First-principles data

rhombohedral CaLa$_2$Ag$_2$Al$_7$ [R3m] / r2SCAN+rVV10 / computed energy gap: 0.00 eV
Ta2TiPt2Se10 [Cm], sheet, 1 layer / LDA / average DOS within approximately ±0.2 eV of the Fermi level: 0.365 states/eV per atom
CrPO5, Si substituting for P in a sheet, 1 in 4 / mBEEF / M$_{tot}$ per cell: 3 μ_B / largest atomic spin magnetic moment: 0.935 μ_B
monoclinic YSc$_2$H$_3$I$_6$ [Cm] / optB86b-vdW / harmonic mean of the directional hole effective masses: 1.288 m₀
Ti2MoPd [Fm-3m], (110) surface, 11.0 Å film / EAM (force field) / surface energy: 1.52 J/m^2
BaCaS2 [P63/mmc], (11-20) surface, 6.2 Å film / PET-OMat-S (machine-learned potential) / surface energy: 0.62 J/m^2
monoclinic Ni$_8$CuAu [C2/m] / HSE (remark: doubtful: the cell isn't fully relaxed) / computed energy gap: 0.00 eV
hexagonal scandium monotelluride (ScTe) [P6$_3$/mmc], Cd dopant on a Sc site, 1 out of 16 / r²SCAN / average DOS within approximately ±0.4 eV of the Fermi level: 0.682 states/eV per atom
cubic Rb$_2$SeCl$_6$ [Fm$\bar{3}$m], S dopant on a Se site, 1 out of 4 / GGA-PBEsol / energy of substitution: 0.99 eV
cubic Hf$_2$MnIr [Fm$\bar{3}$m], Ni dopant on an Ir site, 1 out of 8 / PBEsol+DMFT / largest screened d-shell local moment in the paramagnetic phase: 0.287 μ_B / largest instantaneous d-shell magnetic moment: 1.754 μ_B
tetragonal RbKLi$_2$Se$_2$ [P4mm], neutral K-on-Rb antisite defect, 48 atoms per supercell / GGA-PBEsol / computed maximum bandgap in the neighbourhood of the Fermi energy: 2.430 eV / computed E$_{LUMO}$ − E$_{HOMO}$: 2.430 eV
orthorhombic ordered V$_2$Al$_{0.5}$Ga$_{0.5}$ [Cmmm] / MS1 / average DOS within approximately ±0.4 eV of the Fermi level: 0.894 states/eV per atom
Sb2SnSe5 [P1] / r2SCAN+D3(BJ) / computed maximum bandgap in the neighbourhood of the Fermi energy: 1.574 eV / computed E$_{LUMO}$ − E$_{HOMO}$: 1.574 eV
Nb2V3W3 [Cmmm] / HSE / heat of formation: 0.00 eV/atom
HgZn5S3Te3 [P3m1], neutral Te interstitial, 36-atom cell / r2SCAN+rVV10 / computed maximum bandgap in the neighbourhood of the Fermi energy: 0.682 eV / computed E$_{LUMO}$ − E$_{HOMO}$: 0.682 eV
SnGe7C2 [I-4m2], (100) surface, 5.6 Å film / GGA-PBEsol (remark: doubtful: the cells may differ in a second way, such as a distortion that only some of them made, so their differences needn't come from the stated change) / film thickness measured between the outermost atomic centers: 4.782 angstrom